[DFT-PBEsol] Ca₄WSnO₈ (space group P4/mmm, No. 123): formation energy from the elements = -2.49 eV atom⁻¹